{"formula": "Pb2SnGe", "sg": "P-4m2", "xc": "GGA-PBEsol", "remark": "without LO-TO splitting", "ω_max(Γ) [cm-1]": 173}
{"formula": "CuO", "sg": "P63/mmc", "case": "at 1 GPa", "xc": "DFT-LDA", "remark": "doubtful: it relaxed to a cell whose proportions differ from the given one's by over 8%", "DOS within ~0.4 eV of EF [states/eV per atom]": 0.946}
{"formula": "ZnF2", "sg": "Pbcn", "xc": "GLLB-SC", "calculated bandgap energy [eV]": 6.76, "experiment": "ZnF2 (P42/mnm): band gap = 7.0 eV"}
{"formula": "MgMn6Sn6", "sg": "P6/mmm", "xc": "r²SCAN", "magnetization M [Bohr magnetons per atom]": 1.37}
{"formula": "Al6AsSb5", "sg": "Cm", "xc": "PBE+D3", "reciprocal of the direction-averaged inverse hole effective mass [m₀]": 0.187}
{"formula": "TlGaTe2", "sg": "I4/mcm", "xc": "GGA-PBEsol", "remark": "doubtful: the gap is so narrow that the bands may be crossed or inverted", "calculated Eg^dir [eV]": 0.231}
{"formula": "Sn5C4Ge", "sg": "R3m", "xc": "DFT-LDA", "ΔEf [eV per atom]": 0.84}
{"formula": "TiNbGe2", "sg": "Amm2", "case": "+1.5% biaxial strain in the (100) plane", "xc": "r2SCAN+SOC", "DOS at the Fermi level [states/eV per atom]": 0.478, "mean carrier speed at the Fermi energy [10⁵ m/s]": 5.542}
{"formula": "SnPtS2Se2", "sg": "P3m1", "case": "-1.2% uniaxial strain along [1-100]", "xc": "r2SCAN+D3(BJ)", "mean transverse normal strain [%]": 0.396}
{"formula": "GeSi5C5Sn", "sg": "P3m1", "xc": "r2SCAN+rVV10", "remark": "doubtful: it includes the strain energy of another functional's geometry", "ΔEf [eV per atom]": -0.14}
{"formula": "Zn3Cu2O4Cl2", "sg": "I4/mmm", "xc": "DFT-LDA", "ΔEf [eV per atom]": -0.99}
{"formula": "Cr4ZnSiC2", "sg": "P-6m2", "xc": "GGA-PBEsol", "density [g/cm^3]": 6.447, "average nearest-neighbour interatomic distance [angstrom]": 2.093, "unit-cell edge length a [angstrom]": 2.820, "lattice parameter c [angstrom]": 12.17, "average distance from the Si site to its 12 nearest neighbors [angstrom]": 2.642}